Computed values

Crystal & Space group & Theory & R(450 nm) [%] & R(550 nm) [%] & R(633 nm) [%] & R(650 nm) [%] \\
\hline
orthorhombic La$_5$Pt$_4$Au & Immm & r²SCAN & 21 & 87 & 78 & 75 \\
tetragonal SrLa$_4$Pd$_4$ & I4/m & r²SCAN & 43 & 42 & 53 & 56 \\